Simulation summary

Calculations on Tl₅TaSe₆ (space group C2/m) with r2SCAN+rVV10 yield an average Bader charge of Tl of 0.60 e, an average Bader charge of Ta of 1.88 e and an average Bader charge of Se of -0.81 e.

With HSE06, we obtain for lithium formate monohydrate (CH₃LiO₃) a calculated direct band gap of 7.25 eV and a calculated E_gap with SO coupling of 7.21 eV.

Calculations on NaLiFeCl₅ (space group C2/c) with r2SCAN+U+rVV10 shifted to the HSE06 gap yield an index of refraction at 589 nm along a principal axis tilted 20° from a of 1.84, a b-axis refractive index at 589 nm of 1.86 and a refractive index at 42° from [001] at a wavelength of 589 nm of 1.91.

Calculations on La₃Ag₃Zn₈ (space group Immm) with r2SCAN yield a Zn 3d orbital occupancy per atom of 10 and a zinc 3d band centre (filled states only, Fermi level at zero) of -7.43 eV.

Calculations on Hf3ZrAs2P2 (space group P3m1) with r2SCAN yield an average Bader charge of Hf of 1.73 e, an average Bader charge of Zr of 1.67 e, an average Bader charge of As of -1.51 e and an average Bader charge of P of -1.92 e.

Calculations on FrAcPo2 (space group R-3m) with r2SCAN+rVV10 yield a heat of formation of -1.49 eV/atom.

Calculations on NaCe2N3 (space group Immm) with r2SCAN yield an electron DOS mass mde of 25 m₀, an effective density of states in the conduction band at 300 K of 3.2e+21 cm⁻³, an energy of the next conduction band above the lowest one of 0.00 eV, a hole effective mass mh* of 1.6 m₀, a valence-band density-of-states effective mass of 3.7 m₀ and a hole effective density of states (Nv) at 300 K of 1.8e+20 cm⁻³.

Calculations on In₂USnO₈ (space group Cmmm) with r2SCAN yield a splitting of the top two valence bands of 0.10 eV.

Calculations on Y₆BiSb₅ (space group C2/m) with r2SCAN+rVV10 yield an interband ε2 at 3 eV of 11 and an interband ε2 at 5 eV of 11.

With r2SCAN, we obtain for Y₂NiZn₇ (space group P-4m2) a spectral width of the indefinite-permittivity range of 0.00 eV and an average interband ε₂ between 800 and 2500 nm of 37.

Calculations on Ti₂RhGa₂ (space group P4/mbm) with r2SCAN yield an interband ε2 at 3 eV of 16 and an interband ε2 at 5 eV of 6.4.

Calculations on Y₂RhCuGa₄ (space group Amm2) with r2SCAN yield a color coordinate L* of 77, a color coordinate a* of 3, a b* value of 6 and a chroma C* of 7.

Calculations on ScTiCo₄Al₂ (space group P4/mmm) with r2SCAN yield a dNN(Co–Al) of 2.51 Å, a dNN(Ti–Co) of 2.51 Å and a dNN(Sc–Co) of 2.59 Å.

Calculations on CaTeO₃ (space group P2₁/c) with r2SCAN shifted to the HSE06 gap yield a photon energy hν at the 1 per micron onset of direct absorption of 4.71 eV, a calculated offset of the absorption onset above the band gap of 0.28 eV, a photon energy hν at the 10 per micron onset of direct absorption of 4.93 eV, an optical absorption coefficient for vertical transitions at a wavelength of 589 nm of 0.00 per μm and an ideal solar conversion efficiency of a 0.5 micron thick PV cell without phonon-assisted absorption of 0.0 %.

Calculations on Mg2Rh3In2 (space group R-3m) with r2SCAN yield an average Bader volume of Mg of 6.6 Å3, an average Bader volume of Rh of 24.4 Å3 and an average Bader volume of In of 18.3 Å3.

Calculations on BaYCuCoO₅ (space group P4/nmm) with r2SCAN+U yield a mh (∥ ab) of 0.61 m₀.